{"compound": "cubic Cu", "space_group": "Fm-3m, no. 225", "system": "cleavage fracture on a (111) plane decorated with Bi_Cu substitutional defects, 9.04 Bi per nm² or 1 per 2 primitive cells of the plane, neutral cell, cut between atomic planes 2.06 Å apart", "method": "DFT (r2SCAN)", "remark": "this method missed its lab check; the guests by themselves already part the crystal", "relaxed ΔW_sep per Bi atom (bulk-to-surface E_seg, negative if embrittling) [eV]": -1.51, "relaxed (W_sep − W_sep,pure)/W_sep,pure [%]": -69.6}
{"compound": "AlN", "space_group": "P63mc", "system": "cleavage through a sheet of Bi on N sites in the (10-10) plane, wurtzite structure, 1.62 Bi per nm² or 1 per 4 primitive cells of the plane, neutral cell, cut between atomic planes 1.79 Å apart, with Al and N outermost on both sides", "method": "PBEsol on rescaled r2SCAN geometries", "remark": "not checked against measurements; may depend on the slab's thickness", "relaxed ΔW_sep per Bi atom (bulk-to-surface E_seg, negative if embrittling) [eV]": -7.25, "relaxed (W_sep − W_sep,pure)/W_sep,pure [%]": -39.9, "energy per unit cross-sectional area to cleave into two relaxed surfaces [J/m^2]": 2.82}